Computed values

| crystal | case | method | remark | result |
|---|---|---|---|---|
| stibnite antimony trisulfide | Er-for-Sb substitution (Er_Sb), at the 4c position, 5 × S at ⟨d⟩ = 2.70 Å | r²SCAN+rVV10 with HSE06 band edges | a lower state may be missing; a further charge may be stable | maximum stable charge state 2 e; lowest value of q among the stable charge states -2 e |
| the reaction W(CH3)* → W* + CH3* on Si-terminated tetragonal WSi2(112) precovered with 4.8 CH per nm² | 1.24 nm² cell | harmonic transition-state theory on RPBE//rev-vdW-DF2 | the layer rearranges into a higher form than its reference, and a lower one may exist; the surface itself rearranges; only an estimate, as no saddle converged | log10 k_b (s⁻¹ per site, unit coverages) at 300 °C -2.7 |
| amorphous In-Zn-O with In:Zn = 5:1 | In atom (bonded to 6 O; 2.09 Å from the defect) at an O vacancy (charge +2; the missing O was bonded to 3 In; nearest metals In at 1.9 Å, In at 2.1 Å, In at 3.0 Å, In at 3.6 Å and In at 3.7 Å) | LAK on r²SCAN geometries | such values missed their lab check, which had only other elements; a learned potential made the glass; includes a lasting rearrangement of the glass | C_Q(¹¹⁵In) 174 MHz |
| argutite (germanium dioxide) | F–N complex (F_O–N_O), charge +1, spin 1/2, about C2v symmetry, nucleus: O with 3 Ge at 1.81 to 1.91 Å, 2.94 Å from the atom with the most spin, mean of 2 alike | DD-PBE0 on HSE06 geometries | - | a_iso(¹⁷O) 1.61 MHz; electron–nuclear dipolar coupling constant T for ¹⁷O (A∥ = A_iso + 2T) -0.18 MHz; C_Q(¹⁷O) 7.74 MHz; Voronoi spin population of the atom -0.003 electrons |
| h-boron nitride | Al–Si complex (Al_B–Si_B), at the measured lattice, charge -1, atom: N with 1 B at 1.40 Å, 1 Si at 1.72 Å and 1 Al at 1.74 Å, 1.7 Å from the defect | HSE06 ΔSCF on r²SCAN geometries | such values missed their lab check | N 1s core-electron binding energy shift (ΔCEBE) relative to the pristine lattice -2.67 eV |
| the gas-phase protolysis Si(CH3)3(OCH3) + CH3OH → Si(CH3)2(OCH3)2 + CH4 | - | CCSD(T)//ωB97X-D3(BJ) | the same calculation in ωB97M-V missed its lab check on activation energies | H(TS) − H(separated reactants) at 298 K on the singlet (S = 0) surface 164.3 kJ mol⁻¹ |
| the aqueous cleavage of the Si-Br bond of Si(SiH3)3-Br (a cluster model of silicon after a halogen's etch) by OH⁻ | no further explicit waters, etchant at 1 mol/L, direct path with no adduct | DLPNO-CCSD(T)/CBS//B3LYP-D4 plus ωB97M-V/SMD solvation | this method missed its lab check; rough, as its top isn't a saddle; with so few waters the barrier may be far off | ΔG‡(25 °C, largest rise from reactants or any earlier minimum) 20.9 kJ mol⁻¹; log10 of the reaction rate per bond in 1/s from the Eyring equation at 25 °C with 1 M etchant 9.1 |
| Sn-substituted InAlP2 (P-4m2, 6.25% of Al atoms replaced, dopant density 6.8×10²⁰ cm⁻³) | ordered alloy phase, periodic dopants in the neutral charge state, undoped r2SCAN lattice vectors, spin-orbit effects omitted | TASK on r²SCAN geometries | not checked against measurements | atom-projected weight of Sn at the conduction band edge E_C 3.3 %; CBM spin splitting (minority − majority) 0.023 eV |